Computed values

[r2SCAN+rVV10] LaPdSb [P6_3/mmc]: (ρλ)_max (worst transport axis) = 112 ×10⁻¹⁶ Ω m²
[r²SCAN] CrHfN2 [I4_1/amd]: (ρλ)_max (worst transport axis) = 23.8 ×10⁻¹⁶ Ω m², spin polarization of the current = -34 %
[r²SCAN] CeMg [P4/mmm]: (ρλ)_max (worst transport axis) = 20.1 ×10⁻¹⁶ Ω m²
[r²SCAN] Ca2CoSi2 [C2/m]: (ρλ)_max (worst transport axis) = 55.9 ×10⁻¹⁶ Ω m²
[r2SCAN+rVV10] AgSn4Se8 [R-3m]: (ρλ)_max (worst transport axis) = 73.3 ×10⁻¹⁶ Ω m²
[r²SCAN] HfZrAl2 [Amm2]: (ρλ)_max (worst transport axis) = 21.7 ×10⁻¹⁶ Ω m²
[r²SCAN] BaNi2Rh [Pmmn]: (ρλ)_max (worst transport axis) = 162 ×10⁻¹⁶ Ω m²
[r2SCAN+U] RbPuIrO6 [C2/m]: (ρλ)_max (worst transport axis) = 264 ×10⁻¹⁶ Ω m², spin polarization of the current = 26 %
[r²SCAN] VNi15Sn4 [P4/mmm]: (ρλ)_max (worst transport axis) = 81.3 ×10⁻¹⁶ Ω m²
[r²SCAN] SrCaMg2Ag4 [R-3m]: (ρλ)_max (worst transport axis) = 21.0 ×10⁻¹⁶ Ω m²
[r²SCAN] Hf2Ti3Zn3 [Pmmm]: (ρλ)_max (worst transport axis) = 36.4 ×10⁻¹⁶ Ω m²
[r²SCAN] V6Mo5Ir [Immm]: (ρλ)_max (worst transport axis) = 9.73 ×10⁻¹⁶ Ω m²